Calculated properties

| crystal | space group | case | method | result |
|---|---|---|---|---|
| BP3N6 | P1 | - | r2SCAN | shear modulus of elasticity 142 GPa; elastic modulus 332 GPa |
| Zn2SbN3 | Imm2 | - | r2SCAN | enthalpy of formation 0.04 eV/atom |
| Nb<sub>2</sub>RuO<sub>7</sub> | P1, #1 | - | r2SCAN+rVV10 | enthalpy of formation -2.35 eV/atom |
| BaSbSe2S | P21/c | - | vdW-DF-cx | mean atomic volume 27.6 Å3/atom |
| NiFeSi | Pnma, #62 | nonmagnetic calculation | r2SCAN | mean atomic volume 10.5 Å3/atom |
| MoPNSe<sub>3</sub> | P1, #1 | - | r2SCAN+rVV10 | magnetic moment 0.00 μ_B/atom |
| Ru<sub>4</sub>GeAs<sub>3</sub> | R3, #146 | - | r2SCAN | enthalpy of formation -0.15 eV/atom |
| Sc<sub>2</sub>Si<sub>5</sub>Sb<sub>3</sub> | P2<sub>1</sub>/m, #11 | - | r2SCAN+rVV10 | enthalpy of formation -0.39 eV/atom |